First-principles data

Task: estimate the DFT-r2SCAN result for Ti at the Σ17 (410)[001] symmetric tilt grain boundary in fcc Cu (1.26 solute atoms per nm²) (remark: this method missed its lab check).
Answer: solute segregation energy from its most stable site in bulk Cu to the most favourable segregation site (negative for exothermic segregation) -0.84 eV